| Crystal | Symmetry | Theory | Remark | NMOS drive current [μA/μm] |
|---|---|---|---|---|
| monoclinic HgGeS | P2₁/m | DEVSIM, from AMSET on HSE06's bands | with a gap too narrow to bar tunnelling | 1020 |
| rhombohedral YBi₃Se₆ | R-3 | DEVSIM, from AMSET on HSE06's bands | with a gap too narrow to bar tunnelling | 90 |